Calculated properties

* oxygen vacancy (V_O) in amorphous indium niobium oxide with In:Nb = 5:1, averaged over sites: r2SCAN (remark: a learned potential made the glass; probably too shallow; leaves out levels buried in the valence band, so may be too shallow; some of its traps are shallow in r2SCAN, and may ionise in a larger cell) occupied KS defect level relative to the CBM, charge state 0 -0.76 eV